Ti$_2$Mo$_2$C$_3$ [No. 12], (001) plane strained biaxially by +0.75% / r2SCAN (remark: without LO-TO splitting) / highest zone-center phonon: 722 cm-1